DFT results

* cubic yttrium(III) oxide, Ge–Ge defect pair (Ge_{Y}–Ge_{Y}), q = -2, sites: Y (6 O at 2.25–2.33 Å) and Y (6 O at 2.28 Å): r²SCAN (remark: such values missed their lab check, which had only other elements) defect-induced change in the 3d binding energy of one yttrium atom 2.8 Å from the center of the defect (initial-state model, relative to the perfect crystal) -0.39 eV, defect-induced change in the 3d binding energy of one yttrium atom 3.2 Å from the center of the defect (initial-state model, relative to the perfect crystal) -0.52 eV, defect-induced change in the 3d binding energy of one yttrium atom 4.3 Å from the center of the defect (initial-state model, relative to the perfect crystal) -0.91 eV, initial-state ΔEB(Y 3d), defective minus perfect crystal, for a single atom 4.6 Å from the defect centre (lower signed value of 2 site types there) -0.69 eV, Y 3d BE shift vs. defect-free bulk in the initial-state approximation (single atom 4.6 Å from the defect centre, higher-valued of 2 environments at this distance) -0.36 eV, defect-induced change in the 3d binding energy of one yttrium atom 4.8 Å from the center of the defect (initial-state model, relative to the perfect crystal) -0.73 eV